Computed values

- C₂HfN₄ (Pbcn), hole carriers: HSE06 with spin–orbit coupling absolute Seebeck coefficient S(T = 300 K) at doping level N = 1e+18 cm⁻³ 559 μV K⁻¹, absolute Seebeck coefficient S(T = 300 K) at doping level N = 1e+19 cm⁻³ 362 μV K⁻¹, absolute Seebeck coefficient S(T = 300 K) at doping level N = 1e+20 cm⁻³ 179 μV K⁻¹, absolute Seebeck coefficient S(T = 300 K) at doping level N = 1e+21 cm⁻³ 64 μV K⁻¹
- AlLiSe₂ (Pna2₁), hole carriers: HSE06 with spin–orbit coupling absolute Seebeck coefficient S(T = 600 K) at doping level N = 1e+18 cm⁻³ 638 μV K⁻¹, absolute Seebeck coefficient S(T = 600 K) at doping level N = 1e+19 cm⁻³ 441 μV K⁻¹, absolute Seebeck coefficient S(T = 600 K) at doping level N = 1e+20 cm⁻³ 254 μV K⁻¹, absolute Seebeck coefficient S(T = 600 K) at doping level N = 1e+21 cm⁻³ 100 μV K⁻¹
- spinel Mn₂O₄Zn, at 300 K: r2SCAN+U lattice thermal conductivity along the a axis within a single 100 nm grain 11 W/m-K, intragranular κ_lat along the b axis (grain size 100 nm) 11 W/m-K, c-axis lattice thermal conductivity of a single 100 nm grain 5.7 W/m-K
- Ba₃N₈O₆P₆ (P3̄): HSE06 hybrid DFT electronic contribution to the dielectric constant 3.46, refractive index (RI) 1.86, linear birefringence 0.057, normal-incidence reflectance below the band gap 0.091, electronic polarizability α_e 32.5 Å³ per formula unit
- 1:2 ordered perovskite Ba₃CaNb₂O₉, electron carriers: r2SCAN with spin–orbit coupling absolute Seebeck coefficient S(T = 300 K) at doping level N = 1e+18 cm⁻³ -558 μV K⁻¹, absolute Seebeck coefficient S(T = 300 K) at doping level N = 1e+19 cm⁻³ -367 μV K⁻¹, absolute Seebeck coefficient S(T = 300 K) at doping level N = 1e+20 cm⁻³ -219 μV K⁻¹, absolute Seebeck coefficient S(T = 300 K) at doping level N = 1e+21 cm⁻³ -100 μV K⁻¹
- NbSbO5 (C2/c): r2SCAN meta-GGA largest phonon frequency in the Brillouin zone 985 1/cm, highest LO phonon frequency at Γ 981 1/cm, phonon band center 397 1/cm, θ_D (from mean phonon frequency) 762 K, maximum phonon gap 23 1/cm, ZPE 73.8 meV/atom
- P₂SiSr (I4̄2d): r2SCAN meta-GGA (remark: signs depend on the cell's orientation) piezo constant e14 0.35 C/m², piezo constant e36 1.65 C/m²
- anti-Ruddlesden–Popper As₂Ca₄O (I4/mmm), hole carriers: HSE06 with spin–orbit coupling absolute Seebeck coefficient S(T = 900 K) at doping level N = 1e+18 cm⁻³ 647 μV K⁻¹, absolute Seebeck coefficient S(T = 900 K) at doping level N = 1e+19 cm⁻³ 449 μV K⁻¹, absolute Seebeck coefficient S(T = 900 K) at doping level N = 1e+20 cm⁻³ 259 μV K⁻¹, absolute Seebeck coefficient S(T = 900 K) at doping level N = 1e+21 cm⁻³ 114 μV K⁻¹
- Ga₂S₄Sr (Cccm), at 600 K: r2SCAN meta-GGA median phonon group velocity (heat-carrying modes, κ_max direction) 2.4 km/s, κ-weighted median phonon lifetime for transport along the most conductive direction 3.4 ps
- AlCaF₆Na (P321): r2SCAN meta-GGA (remark: signs depend on the cell's orientation) electrooptic constant r11 -1.18 pm/V, electrooptic constant r41 -0.11 pm/V
- Rh2O3(II)-type Fe₂O₃ (Pbcn): PBEsol+U static relative permittivity 31.7 [expt.: Fe2O3 (haematite, R-3c): static permittivity = 25]
- Ca5TeSe4 (I4/m), at 300 K: r2SCAN+rVV10 ω at 50% κ_ph accumulation (100 nm grains) 84 1/cm, ω at 90% κ_ph accumulation (100 nm grains) 129 1/cm